Simulation summary

We ran B3LYP-D4/C-PCM with no outer waters on [Hf(C4H2O4)(OH)2(H2O)5](aq) (dodecahedral, singlet, ligand bound by 1 carboxyl O; ligand, in any protonation state: maleate) and found that its bond length from Hf to the ligand's carboxyl O is 2.150 Å, its shortest bond length from Hf to hydroxide is 2.030 Å, its longest bond length from Hf to hydroxide is 2.039 Å, its shortest bond length from Hf to water is 2.308 Å and its longest bond length from Hf to water is 2.425 Å.